Crystal & Space group & Functional & Formation energy from the elements [eV/atom] \\
\hline
Ag6SnBi & Pmm2 & r²SCAN & 0.1 \\
FeAsP & P21/c & r²SCAN & -0.3 \\
Mg3Au3Al2 & P63/mcm & r²SCAN & -0.5 \\
La6As2Te3S & C2/m & r²SCAN+rVV10 & -2.0 \\
Y2RuAg & P4/mmm & r²SCAN & -0.3 \\
Ti3PdC2 & P63/mmc & r²SCAN & -0.9 \\
LaMg2Cu9 & P63/mmc & r²SCAN & -0.1 \\
Rb3Ac2US6 & C2/m & r²SCAN+rVV10 & -2.0 \\
Hf4IrCu & Cmmm & r²SCAN & -0.5 \\
V5Mn & C2/m & r²SCAN & -0.1 \\
CaAu4In & Cmcm & r²SCAN & -0.5 \\
FrLa2CuS4 & Cmcm & r²SCAN+rVV10 & -1.9 \\
Na4CaSi2Te6 & C2 & r²SCAN+rVV10 & -0.9 \\
CsUCl5 & C2/c & r²SCAN+U & -2.2 \\
Ba3In2Sn4 & C2/m & r²SCAN & -0.7 \\
LaIrCuGa2 & P4/nmm & r²SCAN & -0.7 \\